Calculated properties

the reaction Mo(NH)F* + H* → Mo(NH)* + HF* on Mo/N-terminated β-Mo2N(001); rev-vdW-DF2 (remark: the barrier may be far too high, as the path may not begin at the reactant's lowest pose); molybdenum-fluorine distance in the activated complex (bond being broken) 3.59 Å; F-H bond length in the transition state (forming bond) 0.96 Å; absolute value of the transition-state imaginary frequency, frozen slab 71 cm⁻¹; Bader charge on the adsorbate in the transition state (net) -0.40 e; change in forward activation energy on including zero-point energy 0.09 eV
gas-phase dissociative electron attachment e⁻ + Mo(iPrCp)H2 → MoH2 + iPrCp⁻; PBE0-D3(BJ)//ωB97X-D3(BJ) (remark: not checked against measurements); 0 K thermochemical limit for the reaction 1.72 eV
Al(N(CH$_3$)$_2$)Br surface species on Al$_3$Ta(110) cut so that Al forms the outermost layer; rev-vdW-DF2; total net Bader charge summed over the adsorbate atoms -0.39 e; ΔWF on adsorption, 1.4 nm² per adsorbate -0.13 eV; ω$_{max}$ of the adsorbate (harmonic) 2975 cm⁻¹
gaseous bis(dimethylamino)silane (SiH2(NMe2)2), Si atom (bonded to 2 H and 2 N), isolated gas-phase molecule; r2SCAN on r2SCAN+rVV10 geometries; Bader atomic charge q(Si) in the electronic ground state 2.86 e; Q$_{Bader}$ of Si (final state, incl. core-hole charge) 2.44 e
gas-phase dissociative ionization e⁻ + ZrCpCl → ZrCl⁺ + Cp + 2 e⁻; r2SCAN-D4//ωB97X-D3(BJ) (remark: not checked against measurements); 0 K thermochemical limit for the reaction 11.42 eV
amorphous indium-zinc oxide (1:5 In:Zn), Zn atom (neighbours O at 1.92, 1.93, 1.96 and 1.97 Å; nearest metal Zn at 2.79 Å; 3.03 Å from the defect) at interstitial H (charge 0; as H on metal; nearest metals Zn at 1.7 Å, Zn at 1.8 Å, Zn at 2.1 Å, Zn at 3.0 Å and Zn at 3.1 Å); LAK on r2SCAN geometries (remark: a learned potential made the glass; the structure isn't a minimum in HSE06; this form is never the stable one in HSE06); s-like net spin within the atom's PAW radius -0.002 electrons; p spin population ρ$_p$ inside the atom's PAW sphere -0.003 electrons; d-orbital spin population in the atom's PAW sphere 0.013 electrons
amorphous In-Ga-Zn oxide (In:Ga:Zn = 4:1:1), O atom (neighbours Zn at 2.08 Å (which has 4 O), In at 2.11 Å (6 O), In at 2.16 Å (5 O), Zn at 2.38 Å (5 O); 2.33 Å from the defect) at interstitial H (charge 0; as H on metal; nearest metals Zn at 1.7 Å, In at 2.5 Å, In at 2.7 Å, Zn at 2.9 Å and In at 3.1 Å); HSE06 on r2SCAN geometries (remark: a learned potential made the glass; the structure isn't a minimum in HSE06; this form is never the stable one in HSE06); s-like net spin within the atom's PAW radius 0.006 electrons; p spin population ρ$_p$ inside the atom's PAW sphere 0.146 electrons
gas-phase reaction TaHF4 → TaHF3 + F; r2SCAN-D4//PBE0-D3(BJ); BDE_298 593.1 kJ/mol
NiAl (Pm-3m), Ru migration by the vacancy mechanism, on Ni's site, paired with a vacancy of Ni; r2SCAN (remark: this method missed its lab check); diffusion activation energy at constant vacancy concentration 3.54 eV
WOF$_4$ + SiH$_4$ → WO(SiH$_3$)F$_3$ + HF (silylation, gas phase); ωB97X-D3(BJ); length of the newly formed W–Si bond in the first product 2.57 Å; Mayer bond order (MBO) of the newly formed W–Si bond in the first product 0.94; Hirshfeld atomic charge of tungsten in product 1 0.81 e; r_H–F (new bond in product 2) 0.93 Å; Mayer bond order of the new H-F bond in the second product 0.97
amorphous indium-gallium oxide (3:1 In:Ga), In atom (neighbours O at 2.06, 2.06, 2.20, 2.22, 2.37 and 2.58 Å; nearest metal Ga at 3.05 Å; 4.5 Å from the defect) at an O vacancy (charge +1; the missing O was bonded to 3 In and 1 Ga; nearest metals Ga at 1.7 Å, In at 1.9 Å, In at 2.4 Å, In at 3.2 Å and Ga at 3.4 Å); HSE06 on r2SCAN geometries (remark: not checked against measurements; a learned potential made the glass; it may ionize in a larger cell; this method's Ga and In couplings were 30 to 70% too small in two measured radicals; the isotropic part lacks core polarization; this form is never the stable one in HSE06); ¹¹⁵In isotropic hyperfine coupling constant 162 MHz; principal ¹¹⁵In hyperfine coupling constant of least magnitude 157 MHz; ¹¹⁵In HFCC (intermediate-magnitude principal component) 158 MHz; ¹¹⁵In hyperfine interaction along the principal axis of strongest coupling 172 MHz
reaction Ti(NH2)CpCl2* → TiCpCl2* + NH2* on N/Ti-terminated TiN(100); rev-vdW-DF2 (remark: this method missed its lab check); barrier height from the adsorbed reactant to the transition state 0.78 eV
Si–O bond-breaking step in the wet etching of SiO$_2$ (modeled by the Si(OSiH$_3$)$_2$(OH)-OSiH$_3$ cluster) by aqueous HF with acetic acid, extra explicit H2O: 3, etchant: 1 mol/L, preassociated, mechanism: associative; ωB97M-V/SMD//B3LYP-D4 (remark: this method missed its lab check); Gibbs free energy of the reactant complex relative to the separated reactants at 25 °C 22.8 kJ/mol; ΔG‡(TS1) vs. separated reactants (Si–F formation + H transfer, 25 °C) 50.1 kJ/mol; ΔG for forming the first intermediate, an adduct, from the separate reactants at 25 °C 39.1 kJ/mol; free energy of intermediate 2 (an adduct) with respect to the isolated reactants at 25 °C 42.7 kJ/mol; G(product complex) − G(separated reactants) at 25 °C 19.0 kJ/mol
H$_3$PO$_4$ attack on an InCl$_2$(H$_2$O)-NH$_2$ cluster representing InN with In–N bond rupture in aqueous medium, 3 additional explicit H₂O, etchant at 1 mol L⁻¹, path starting with binding of the new group at the metal center; LC-ωPBE-D3(BJ)/SMD//B3LYP-D4 (remark: this method missed its lab check; the metal has fewer neighbors than in many solids, so may react far more easily than its film; the metal may hold too few waters; ωB97M-V's barriers on metals are below measured ones); largest free energy barrier at 25 °C measured from the reactants or any preceding minimum 68.8 kJ/mol; base-10 logarithm of the per-bond Eyring rate in s⁻¹ at 25 °C and an etchant concentration of 1 mol L⁻¹ 0.7
reaction HfCl$_3$I(g) → HfCl$_2$I(g) + Cl(g); CCSD(T)//ωB97X-D3(BJ) (remark: not checked against measurements); bond dissociation energy (BDE) at 0 K 5.19 eV
initially bare GaN(10-10), after adsorbing 4.1 HCl per nm², 0.99 nm² cell; HSE06//r2SCAN+rVV10; modification-induced vacuum level shift, measured against the potential deep inside the slab 1.48 eV